Compound & Symmetry & System & Functional & Remark & Result \\
\hline
zinc-blende AlP & - & H$_{\mathrm{i}}$ defect, q = -1, n$_{def}$ = 1 × 10²⁰ cm⁻³, no scattering by free carriers & r²SCAN + T-matrix and Boltzmann transport & this method missed its lab check on dopants that give free carriers; the defect's scattering is probably a little low & κ$_L$ (300 K, boundary MFP 20 nm) 11.0 W m⁻¹ K⁻¹; κ$_L$ (300 K, boundary MFP 100 nm) 21.6 W m⁻¹ K⁻¹; κ$_L$ (300 K, boundary MFP 1000 nm) 34.0 W m⁻¹ K⁻¹ \\
H$_3$PO$_4$-mediated Sn–O bond scission in the SnO$_2$ model cluster Sn(OH)$_3$-OSn(OH)$_3$ in water & - & 3 additional explicit H₂O, etchant at 1 mol L⁻¹, path starting with binding of the new group at the metal center & ωB97M-V/SMD//B3LYP-D4 & this method missed its lab check; includes the metal's uptake of water; the metal may hold too few waters; forms with a further bridge, which can be much lower, were left out & electronic energy ΔE of the prereaction complex referenced to the free reactants -171.4 kJ mol⁻¹; INT electronic energy vs. separated reactants (non-water ligand added to metal, target bond unbroken) -216.7 kJ mol⁻¹; electronic energy of TS2 (Sn-O bond cleavage) relative to the separated reactants -158.3 kJ mol⁻¹; electronic energy change from the isolated reactants to the product complex -183.8 kJ mol⁻¹ \\
cubic Y$_2$O$_3$ & Ia$\bar{3}$, #206 & Al$_{\mathrm{Y}}$ defect, charge +2, spin 1, on the Y site with 6 O at a mean 2.28 Å, about C2 symmetry, nucleus: Y with 6 O at 2.21 to 2.37 Å, 2.32 Å from the atom with the most spin, mean of 2 alike & DD-PBE0 on HSE06 geometries & - & site spin magnetisation (Voronoi-cell integration) -0.007 electrons \\
wurtzite AlN with substitutional Si (2.08% of cations) and substitutional C (2.08% of anions) & - & no applied stress, one quasirandom Al$_{47}$SiCN$_{47}$ supercell, lowest-energy route found for polarity inversion of 48 f.u., path unconstrained & r²SCAN & not checked against measurements & energy barrier for polarization reversal 86.4 meV per formula unit \\
SiH$_3$SiH$_2$–H bond-breaking step Si$_2$H$_6$* → SiH$_3$SiH$_2$* + H* on Si-terminated NbSi$_2$(10$\bar{1}$2) with 3.9 N(CH$_3$)$_2$ nm⁻² preadsorbed & - & supercell area of 1.53 nm² & harmonic transition-state theory on r²SCAN+rVV10//rev-vdW-DF2 & the same calculation in rev-vdW-DF2 missed its lab check on clean surfaces' barriers; the surface itself rearranges; the layer rearranges into a higher form than its reference, and a lower one may exist; an adsorbed state may be short-lived & log10 of the reverse rate coefficient in s⁻¹ per surface site at 300 °C, for unit coverages of the reacting species 3.0 \\
wurtzite GaN & P6$_3$mc, #186 & Cd$_{\mathrm{Ga}}$–Ga$_{\mathrm{i}}$ complex, q = +1, S = 1/2, approximate Cs symmetry & DD-PBE0 on HSE06 geometries & this charge is never the stable one & combined contribution of all cadmium atoms to the net spin magnetisation 0.02 electrons; combined contribution of all gallium atoms to the net spin magnetisation 0.41 electrons; combined contribution of all nitrogen atoms to the net spin magnetisation 0.57 electrons \\
4H-SiC & P6$_3$mc, #186 & Sc$_{\mathrm{Si}}$–Ti$_{\mathrm{Si}}$ complex, 4H polytype, charge 0, spin 1/2, on the quasi-cubic site of Si and the quasi-cubic site of Si, about C1 symmetry, nucleus: Si with 4 C at 1.86 to 1.88 Å, 1.86 Å from the atom with the most spin, mean of 2 alike & r²SCAN on HSE06 geometries & the isotropic part lacks core polarization & isotropic hyperfine constant a(²⁹Si) 25.5 MHz; anisotropic ²⁹Si hyperfine constant b (A∥ = a + 2b) 0.60 MHz \\
Ru & P6$_3$/mmc, #194 & cleavage fracture on a (0001) plane decorated with Fe_Ru substitutional defects, 1 Fe per 4 primitive in-plane unit cells (planar density 3.95 × 10¹⁴ cm⁻²), electrically neutral cell, fracture plane between layers initially 2.13 Å apart & r²SCAN & - & largest site magnetic moment with the two halves pulled rigidly apart by 0.25 Å 2.99 μ_B; largest site magnetic moment with the two halves pulled rigidly apart by 0.45 Å 3.07 μ_B; largest site magnetic moment with the two halves pulled rigidly apart by 0.54 Å 3.09 μ_B; largest site magnetic moment with the two halves pulled rigidly apart by 0.65 Å 3.12 μ_B; largest site magnetic moment with the two halves pulled rigidly apart by 0.9 Å 3.15 μ_B; largest site magnetic moment with the two halves pulled rigidly apart by 1.4 Å 3.18 μ_B \\